Simulation summary

Within PET-MAD-S 1.6 (machine-learned potential), ordered Si₀.₂₅Ge₀.₇₅ (space group R3m) is found to have a frequency of the lowest Γ-point optical mode (negative values denote imaginary frequencies) of 53.55 cm-1. RbAsS₂ (space group Cc) was studied in r2SCAN, where its frequency of the lowest Γ-point optical mode (negative values denote imaginary frequencies) equals 30.73 cm-1, its direction-averaged optical dielectric constant equals 3.939 and its static refractive index n(0) averaged over directions equals 1.985.